SrRhPt2Ga4 (R-3m) / r²SCAN / unscreened plasma energy of the conduction electrons: 4.67 eV / minimum Drude plasma frequency over polarization directions: 2.36 eV / energy of the lowest-lying plasmon: 14.32 eV / plasmonic quality factor −ε_1/ε_2 at 633 nm: 0.02 / fraction of incident sunlight absorbed by an opaque specimen: 44 % / luminous transmittance of a 10 nm thick film: 33 %
Sc5MgZn4 (P4/mmm) / r²SCAN / unscreened plasma energy of the conduction electrons: 3.50 eV / minimum Drude plasma frequency over polarization directions: 3.15 eV / energy of the lowest-lying plasmon: 13.08 eV / plasmonic quality factor −ε_1/ε_2 at 633 nm: 0.14 / fraction of incident sunlight absorbed by an opaque specimen: 46 % / luminous transmittance of a 10 nm thick film: 30 %
Mg2ZnAl2 (C2/c) / r²SCAN / unscreened plasma energy of the conduction electrons: 5.46 eV / minimum Drude plasma frequency over polarization directions: 4.56 eV / energy of the lowest-lying plasmon: 12.79 eV / plasmonic quality factor −ε_1/ε_2 at 633 nm: 0.83 / fraction of incident sunlight absorbed by an opaque specimen: 21 % / luminous transmittance of a 10 nm thick film: 12 %
Ti6Zn5Al intermetallic (Cmmm) / r²SCAN / unscreened plasma energy of the conduction electrons: 2.44 eV / energy of the lowest-lying plasmon: 15.53 eV / plasmonic quality factor −ε_1/ε_2 at 633 nm: 0.05 / fraction of incident sunlight absorbed by an opaque specimen: 45 % / luminous transmittance of a 10 nm thick film: 22 % / width of the energy range where the principal components of Re ε differ in sign: 0.00 eV